According to r2SCAN-L, Pb₂HgSn₃S₆ (space group C2/m) has a lowest photon energy hν with α ≥ 10 μm⁻¹ of 1.117 eV, a reflectivity R(λ = 589 nm) of 46.79 %, a refractive index at a wavelength of 589 nm of 4.575, an extinction coefficient k at 589 nm of 1.821, a refractive index at a wavelength of 193 nm of 0.978 and an extinction coefficient k at 193 nm of 1.672. At the r2SCAN+D4 level, orthorhombic SiS2 (space group Ibam) shows a lowest photon energy hν with α ≥ 10 μm⁻¹ of 4.656 eV, a reflectivity R(λ = 589 nm) of 13.03 %, a refractive index at a wavelength of 589 nm of 2.130, an extinction coefficient k at 589 nm of 0.000, a refractive index at a wavelength of 193 nm of 2.470 and an extinction coefficient k at 193 nm of 1.213. At the hybrid DFT (HSE06) level, InSnO₃ (space group P3̄1m) (-0.8% biaxial strain parallel to (0001)) shows a lowest photon energy hν with α ≥ 10 μm⁻¹ of 3.748 eV, a reflectivity R(λ = 589 nm) of 11.61 %, a refractive index at a wavelength of 589 nm of 2.034, an extinction coefficient k at 589 nm of 0.000, a refractive index at a wavelength of 193 nm of 1.766 and an extinction coefficient k at 193 nm of 0.856. According to hybrid DFT (HSE06), silver indium telluride (AgInTe₂) (space group P2₁) has a lowest photon energy hν with α ≥ 10 μm⁻¹ of 1.785 eV, a reflectivity R(λ = 589 nm) of 30.11 %, a refractive index at a wavelength of 589 nm of 3.316, an extinction coefficient k at 589 nm of 0.593, a refractive index at a wavelength of 193 nm of 1.665 and an extinction coefficient k at 193 nm of 2.148. In experiments on AgInTe2 (chalcopyrite, I-42d), the refractive index is 3.4. According to DFT (PBEsol), YScO3 (space group Pnma) (-2% uniaxial strain along [001]) has a lowest photon energy hν with α ≥ 10 μm⁻¹ of 4.861 eV, a reflectivity R(λ = 589 nm) of 15.16 %, a refractive index at a wavelength of 589 nm of 2.275, an extinction coefficient k at 589 nm of 0.000, a refractive index at a wavelength of 193 nm of 2.553 and an extinction coefficient k at 193 nm of 1.255. At the DFT (r2SCAN) level, KCO₂H (space group Cmcm) (-1% biaxial strain parallel to (100)) shows a lowest photon energy hν with α ≥ 10 μm⁻¹ of 6.032 eV, a reflectivity R(λ = 589 nm) of 4.852 %, a refractive index at a wavelength of 589 nm of 1.565, an extinction coefficient k at 589 nm of 0.000, a refractive index at a wavelength of 193 nm of 2.015 and an extinction coefficient k at 193 nm of 0.688. According to DFT (PBEsol), Zn₃S₂Se (space group P6₃mc) (pressure: 2 GPa) has a lowest photon energy hν with α ≥ 10 μm⁻¹ of 3.400 eV, a reflectivity R(λ = 589 nm) of 22.98 %, a refractive index at a wavelength of 589 nm of 2.835, an extinction coefficient k at 589 nm of 0.128, a refractive index at a wavelength of 193 nm of 2.476 and an extinction coefficient k at 193 nm of 2.101. According to DFT (r2SCAN), Zr2N2Te (space group Immm) has a lowest photon energy hν with α ≥ 10 μm⁻¹ of 2.523 eV, a reflectivity R(λ = 589 nm) of 31.45 %, a refractive index at a wavelength of 589 nm of 3.552, an extinction coefficient k at 589 nm of 0.068, a refractive index at a wavelength of 193 nm of 1.994 and an extinction coefficient k at 193 nm of 1.413. At the hybrid DFT (HSE06) level, titanium dioxide (TiO₂) (space group Ama2) (in the unit cell of GeO₂) shows a lowest photon energy hν with α ≥ 10 μm⁻¹ of 5.833 eV, a reflectivity R(λ = 589 nm) of 9.474 %, a refractive index at a wavelength of 589 nm of 1.889, an extinction coefficient k at 589 nm of 0.000, a refractive index at a wavelength of 193 nm of 2.680 and an extinction coefficient k at 193 nm of 1.264. In experiments on unstrained TiO2 (orthorhombic), the refractive index is 2.586 (293 K). According to DFT (r2SCAN), Al₂SbP (space group I4̄2d) has a lowest photon energy hν with α ≥ 10 μm⁻¹ of 2.651 eV, a reflectivity R(λ = 589 nm) of 30.59 %, a refractive index at a wavelength of 589 nm of 3.465, an extinction coefficient k at 589 nm of 0.186, a refractive index at a wavelength of 193 nm of 1.283 and an extinction coefficient k at 193 nm of 2.528. According to HSEsol, GeSiO₃ (space group Pm3̄m) (in the unit cell of GeTiO₃) has a lowest photon energy hν with α ≥ 10 μm⁻¹ of 4.285 eV, a reflectivity R(λ = 589 nm) of 17.82 %, a refractive index at a wavelength of 589 nm of 2.461, an extinction coefficient k at 589 nm of 0.000, a refractive index at a wavelength of 193 nm of 2.842 and an extinction coefficient k at 193 nm of 2.204. According to evGW0@r2SCAN, MgCdZnSe3 (space group P63mc) (at 3 GPa) has a lowest photon energy hν with α ≥ 10 μm⁻¹ of 3.986 eV, a reflectivity R(λ = 589 nm) of 16.67 %, a refractive index at a wavelength of 589 nm of 2.380, an extinction coefficient k at 589 nm of 0.000, a refractive index at a wavelength of 193 nm of 2.582 and an extinction coefficient k at 193 nm of 1.501. At the DD-r2SCANH level, LiLuCl₄ (space group I4₁/a) shows a lowest photon energy hν with α ≥ 10 μm⁻¹ of 7.875 eV, a reflectivity R(λ = 589 nm) of 7.739 %, a refractive index at a wavelength of 589 nm of 1.771, an extinction coefficient k at 589 nm of 0.000, a refractive index at a wavelength of 193 nm of 2.016 and an extinction coefficient k at 193 nm of 0.000. At the DD-r2SCANH level, PbB2O4 (space group Cccm) shows a lowest photon energy hν with α ≥ 10 μm⁻¹ of 5.250 eV, a reflectivity R(λ = 589 nm) of 9.111 %, a refractive index at a wavelength of 589 nm of 1.865, an extinction coefficient k at 589 nm of 0.000, a refractive index at a wavelength of 193 nm of 2.177 and an extinction coefficient k at 193 nm of 0.354. At the mBJ level, Ba₃As₂S₈ (space group P3̄m1) (ε_biax = +1.5% in the (0001) plane, all other strains zero) shows a lowest photon energy hν with α ≥ 10 μm⁻¹ of 3.703 eV, a reflectivity R(λ = 589 nm) of 15.48 %, a refractive index at a wavelength of 589 nm of 2.297, an extinction coefficient k at 589 nm of 0.000, a refractive index at a wavelength of 193 nm of 2.526 and an extinction coefficient k at 193 nm of 1.634. At the r2SCANh level, Pb3ZnSTe3 (space group R3m) (on the lattice of Cd3ZnSTe3) (remark: doubtful: a control may not isolate what it is meant to, or may not be quite as described) shows a lowest photon energy hν with α ≥ 10 μm⁻¹ of 1.147 eV, a reflectivity R(λ = 589 nm) of 40.13 %, a refractive index at a wavelength of 589 nm of 4.271, an extinction coefficient k at 589 nm of 0.869, a refractive index at a wavelength of 193 nm of 1.266 and an extinction coefficient k at 193 nm of 2.224. At the DFT (PBEsol) level, Mg₂SnSiN₄ (space group I4̄2m) (+1% axial strain along [001] at fixed cross-section) shows a lowest photon energy hν with α ≥ 10 μm⁻¹ of 3.308 eV, a reflectivity R(λ = 589 nm) of 19.88 %, a refractive index at a wavelength of 589 nm of 2.602, an extinction coefficient k at 589 nm of 0.125, a refractive index at a wavelength of 193 nm of 2.486 and an extinction coefficient k at 193 nm of 1.219. According to hybrid DFT (HSE06), InGaB₂As₄ (space group Cm) has a lowest photon energy hν with α ≥ 10 μm⁻¹ of 2.655 eV, a reflectivity R(λ = 589 nm) of 32.72 %, a refractive index at a wavelength of 589 nm of 3.661, an extinction coefficient k at 589 nm of 0.200, a refractive index at a wavelength of 193 nm of 1.974 and an extinction coefficient k at 193 nm of 3.083. At the DD-RSH-CAM level, cubic silicon nitride (+3% biaxial strain parallel to (111)) shows a lowest photon energy hν with α ≥ 10 μm⁻¹ of 7.242 eV, a reflectivity R(λ = 589 nm) of 13.32 %, a refractive index at a wavelength of 589 nm of 2.150, an extinction coefficient k at 589 nm of 0.000, a refractive index at a wavelength of 193 nm of 2.538 and an extinction coefficient k at 193 nm of 0.035. Measurements on unstrained Si3N4 (amorphous) find a refractive index of 2.05 (298 K). At the hybrid DFT (HSE06) level, NaCuSe (space group Cmme) (+2% biaxial strain parallel to (001)) shows a lowest photon energy hν with α ≥ 10 μm⁻¹ of 3.991 eV, a reflectivity R(λ = 589 nm) of 15.69 %, a refractive index at a wavelength of 589 nm of 2.312, an extinction coefficient k at 589 nm of 0.000, a refractive index at a wavelength of 193 nm of 1.958 and an extinction coefficient k at 193 nm of 1.598. At the DFT (r2SCAN) level, Li5AgS4 (space group C2/m) shows a lowest photon energy hν with α ≥ 10 μm⁻¹ of 1.131 eV, a reflectivity R(λ = 589 nm) of 25.95 %, a refractive index at a wavelength of 589 nm of 1.833, an extinction coefficient k at 589 nm of 1.370, a refractive index at a wavelength of 193 nm of 2.151 and an extinction coefficient k at 193 nm of 0.696. According to DFT (r2SCAN), Sr₂Ca₂AsBiO (space group I4mm) (ε_biax = +3% in the (110) plane, all other strains zero) has a lowest photon energy hν with α ≥ 10 μm⁻¹ of 2.250 eV, a reflectivity R(λ = 589 nm) of 30.16 %, a refractive index at a wavelength of 589 nm of 3.405, a refractive index at a wavelength of 193 nm of 1.235 and an extinction coefficient k at 193 nm of 1.678. According to evGW@r2SCAN, Na₂RbAsF₆ (space group Fm3̄m) has a lowest photon energy hν with α ≥ 10 μm⁻¹ of 6.566 eV, a reflectivity R(λ = 589 nm) of 2.762 %, a refractive index at a wavelength of 589 nm of 1.399, an extinction coefficient k at 589 nm of 0.000, a refractive index at a wavelength of 193 nm of 1.690 and an extinction coefficient k at 193 nm of 0.033. According to r2SCAN+rVV10, PbMgSe₂ (space group Pmmn) (remark: doubtful) has a lowest photon energy hν with α ≥ 10 μm⁻¹ of 1.900 eV and an extinction coefficient k at 589 nm of 0.691. At the DFT (r2SCAN) level, CdMg₃Se₄ (space group Pmm2) shows a lowest photon energy hν with α ≥ 10 μm⁻¹ of 3.654 eV, a reflectivity R(λ = 589 nm) of 16.30 %, a refractive index at a wavelength of 589 nm of 2.354, an extinction coefficient k at 589 nm of 0.000, a refractive index at a wavelength of 193 nm of 1.952 and an extinction coefficient k at 193 nm of 1.670. At the DD-RSH-CAM level, Sr₂HfPtO₆ (space group Fm3̄m) (pressure: 2.5 GPa) shows a lowest photon energy hν with α ≥ 10 μm⁻¹ of 6.207 eV, a reflectivity R(λ = 589 nm) of 11.61 %, a refractive index at a wavelength of 589 nm of 2.034, an extinction coefficient k at 589 nm of 0.000, a refractive index at a wavelength of 193 nm of 2.536 and an extinction coefficient k at 193 nm of 0.239. According to hybrid DFT (HSE06), Y3O4At (space group P4/mmm) (on the lattice of La3O4At) has a lowest photon energy hν with α ≥ 10 μm⁻¹ of 3.459 eV, a reflectivity R(λ = 589 nm) of 12.64 %, a refractive index at a wavelength of 589 nm of 2.103, an extinction coefficient k at 589 nm of 0.000, a refractive index at a wavelength of 193 nm of 2.248 and an extinction coefficient k at 193 nm of 0.940. According to DD-r2SCANH, Sr₂ZnF₆ (space group I4/mmm) has a lowest photon energy hν with α ≥ 10 μm⁻¹ of 11.22 eV, a reflectivity R(λ = 589 nm) of 2.973 %, a refractive index at a wavelength of 589 nm of 1.417, an extinction coefficient k at 589 nm of 0.000, a refractive index at a wavelength of 193 nm of 1.461 and an extinction coefficient k at 193 nm of 0.000. At the GW (G0W0@PBEsol) level, BaSr₃O₈ (space group Pmm2) (sheared by +1.12% between the [001] and [100] axes) shows a lowest photon energy hν with α ≥ 10 μm⁻¹ of 6.753 eV, a reflectivity R(λ = 589 nm) of 5.589 %, a refractive index at a wavelength of 589 nm of 1.619, an extinction coefficient k at 589 nm of 0.000, a refractive index at a wavelength of 193 nm of 1.795 and an extinction coefficient k at 193 nm of 0.121. According to DFT (r2SCAN), Zn2Pb2SSe2Te (space group Amm2) has a lowest photon energy hν with α ≥ 10 μm⁻¹ of 1.793 eV, a reflectivity R(λ = 589 nm) of 34.08 %, a refractive index at a wavelength of 589 nm of 3.534, an extinction coefficient k at 589 nm of 0.942, a refractive index at a wavelength of 193 nm of 1.329 and an extinction coefficient k at 193 nm of 1.846. According to hybrid DFT (HSE06), Cd₃HgS₄ (space group Amm2) has a lowest photon energy hν with α ≥ 10 μm⁻¹ of 3.257 eV, a reflectivity R(λ = 589 nm) of 19.29 %, a refractive index at a wavelength of 589 nm of 2.546, an extinction coefficient k at 589 nm of 0.206, a refractive index at a wavelength of 193 nm of 2.347 and an extinction coefficient k at 193 nm of 1.157. According to DD-PBE0, zinc peroxide (ZnO₂) (space group Pa3̄) (+3% axial strain along [110] at fixed cross-section) has a lowest photon energy hν with α ≥ 10 μm⁻¹ of 5.205 eV, a reflectivity R(λ = 589 nm) of 8.434 %, a refractive index at a wavelength of 589 nm of 1.819, an extinction coefficient k at 589 nm of 0.000, a refractive index at a wavelength of 193 nm of 1.991 and an extinction coefficient k at 193 nm of 0.275.